crystal  space group  functional  volume [Å³ per atom]
Ge$_{2}$InSbTe$_{5}$  #156  rev-vdW-DF2  31.0
Al$_{8}$CoLu$_{2}$  #123  PBEsol  17.0
Ru$_{2}$ScKO$_{6}$  #121  WC  11.3
CaCdMg$_{2}$Se$_{4}$  #8  r2SCAN  29.1